## InP3 in R-3m
PET-OMat-S (machine-learned potential) results
enthalpy of formation: -0.1 eV atom⁻¹

## Ge4Si4Ti3Zr in C2, #5
PET-MAD-S 1.6 (machine-learned potential) results
enthalpy of formation: -0.4 eV atom⁻¹

## W2CuPt in Pmm2
DFT-r2SCAN results
enthalpy of formation: 0.1 eV atom⁻¹

## InN3Y2 in C2/c, #15
DFT-PBEsol results
enthalpy of formation: -1.2 eV atom⁻¹

## In2Ag3Sn2 in C2/m
WC results
remark: doubtful: it includes the strain energy of another functional's geometry
enthalpy of formation: 0.0 eV atom⁻¹

## Co4GaGeMn2 in R-3m, #166
MACE-MPA-0 (machine-learned potential) results
enthalpy of formation: -0.3 eV atom⁻¹

## C4Ge2Sn3Ta3 in P3m1, #156
MACE-MPA-0 (machine-learned potential) results
remark: doubtful: it includes the strain energy of another functional's geometry
enthalpy of formation: 0.4 eV atom⁻¹

## ZnSnO3 (zinc tin trioxide) in P2/c, #13
DFT-r2SCAN results
enthalpy of formation: -1.6 eV atom⁻¹

## Ir3VO8 in Cmmm
revTPSS results
remark: doubtful: it includes the strain energy of another functional's geometry
enthalpy of formation: -1.1 eV atom⁻¹

## hexagonal tungsten monocarbide
DFT-PBEsol results
enthalpy of formation: -0.2 eV atom⁻¹
experiment: formation enthalpy -9.1 kcal/mol, or -0.197 eV/atom (hexagonal)

## MoNbS4 in P-6m2, #187
DFT (LDA) results
enthalpy of formation: -1.2 eV atom⁻¹

## AgSn2 in P6/mmm
DFT-PBE results
enthalpy of formation: 0.2 eV atom⁻¹

## CdCrSeTe in R3m, #160
DFT-PBEsol results
enthalpy of formation: -0.1 eV atom⁻¹

## GaScO3 in Cm
MACE-MPA-0 (machine-learned potential) results
enthalpy of formation: -2.8 eV atom⁻¹

## CTe2Ti2 in I4/mmm, #139
DFT-r2SCAN results
remark: doubtful: it includes the strain energy of another functional's geometry
enthalpy of formation: -0.6 eV atom⁻¹

## CuNi2Ru in R3m, #160
PBE+D2 results
remark: doubtful: it includes the strain energy of another functional's geometry
enthalpy of formation: 0.2 eV atom⁻¹

## SnTiSe4 in P-3m1
DFT-r2SCAN results
remark: doubtful: it includes the strain energy of another functional's geometry
enthalpy of formation: -0.8 eV atom⁻¹

## NaLaPb2O6 in I-42m
DFT-PBE results
enthalpy of formation: -1.6 eV atom⁻¹

## Ca2TiMoO6 in P4/mmm
DFT-PBEsol results
enthalpy of formation: -2.8 eV atom⁻¹

## AlIn3N3Sb in R3m, #160
PBE+D3 results
enthalpy of formation: 0.1 eV atom⁻¹

## ordered In0.5Ga0.5Se, two-dimensional structure
PBE+D3(BJ) results
enthalpy of formation: -0.4 eV atom⁻¹

## BiS4Ta in P2/m, #10
DFT (LDA) results
enthalpy of formation: -0.9 eV atom⁻¹

## NiCu5 in P4/mmm
DFT-PBE results
enthalpy of formation: 0.0 eV atom⁻¹

## NiPdPtSi in Pmc2_1, #26
PET-OMat-S (machine-learned potential) results
enthalpy of formation: -0.4 eV atom⁻¹

## HfO8Ta3 in P4/mmm, #123
DFT-r2SCAN results
enthalpy of formation: -2.8 eV atom⁻¹

## Al2PtZn in P-3m1, #164
DFT-PBE results
remark: doubtful: it includes the strain energy of another functional's geometry
enthalpy of formation: -0.4 eV atom⁻¹

## CGe3PbSi3 in Cm, #8
PET-MAD-S 1.6 (machine-learned potential) results
enthalpy of formation: 0.3 eV atom⁻¹

## N2TaZr in P4/mmm, #123
DFT-PBEsol results
enthalpy of formation: -1.5 eV atom⁻¹

## Ti4S7Te in R3m
DFT-PBEsol results
enthalpy of formation: -1.3 eV atom⁻¹

## AsCa2Hg2Sb in P4mm, #99
rVV10 results
enthalpy of formation: -0.5 eV atom⁻¹

## MnNb8Os6 in Cmm2, #35
DFT-PBE results
enthalpy of formation: -0.2 eV atom⁻¹

## Ga3PAsSb in P3m1
PET-OMat-S (machine-learned potential) results
enthalpy of formation: -0.2 eV atom⁻¹